Computed values

FeRhO₃ (R-3) | r²SCAN+U | K_0: 225 GPa
NaFe₃Ni₄Sb₄ (P-43m) | r2SCAN | K_0: 106 GPa
ordered NiGe₀.₅Si₀.₅ (P2₁/m) | r2SCAN | K_0: 163 GPa
ErFeC (P4₂/mmc) | r2SCAN | K_0: 124 GPa
BiMnO4 (I41/amd) | r2SCAN | K_0: 118 GPa
corundum-type vanadium(III) oxide (R-3c) | r2SCAN | K_0: 201 GPa [experimental value: bulk modulus 165.79 GPa (α-Al2O3 type (trigonal), single crystal, 273 K, isothermal, Hill average, ultrasonic pulse)]
PaSc₃Ir₄Sb₄ (P-43m) | r2SCAN | K_0: 134 GPa
CoPd₅Pb₂Bi₂Se₄ (C2) | PBEsol | K_0: 63 GPa
TlPm₄Se₃ (I4/mmm) | r²SCAN+rVV10 | K_0: 73 GPa
CrMn2GeC (Cmcm) | r2SCAN | K_0: 130 GPa
MnFeSc₂O₆ (R3m) | r²SCAN+U | K_0: 191 GPa
Cr₃Ga (Pm-3n) | PBEsol | K_0: 240 GPa
LuCoC (P21/c) | PBEsol | K_0: 155 GPa
Ti₂S (Pnnm) | r2SCAN | K_0: 157 GPa
CuFeIn₂O₅ (P-6m2) | r²SCAN+U+rVV10 | K_0: 170 GPa
epsilon-titanium monoxide | r2SCAN | K_0: 234 GPa
RaSiF₆ (F-43m) | r2SCAN | K_0: 31 GPa
La₄Co₅Ru (C2/m) | PBEsol | K_0: 92 GPa
CaFe₃Sn₄ (Fmmm) | r2SCAN | K_0: 64 GPa
AlSiCN (P3m1) | r2SCAN | K_0: 217 GPa
KNiO₂ (C2/m) | r2SCAN | K_0: 112 GPa
Li₃Y₂InF₁₂ (I4₁/a) | r2SCAN | K_0: 91 GPa
W2MoN6 (I41/amd) | r2SCAN | K_0: 111 GPa
Sr₂MnWO₆ (P2₁/c) | r²SCAN+U | K_0: 139 GPa